With rev-vdW-DF2, we obtain for Te4O6Cl3F in P1 (remark: doubtful: the cell and its end members may not have kept one structure) an E$_{mix}$ (ref. Te$_2$O$_3$F$_2$ and Te$_2$O$_3$Cl$_2$, both P$\bar{1}$) of 12.81 meV atom⁻¹.

With rev-vdW-DF2, we obtain for Te$_2$O$_3$ClF in P1 (remark: doubtful: the cell and its end members may not have kept one structure) an E$_{mix}$ (ref. Te$_2$O$_3$F$_2$ and Te$_2$O$_3$Cl$_2$, both P$\bar{1}$) of 13.91 meV atom⁻¹.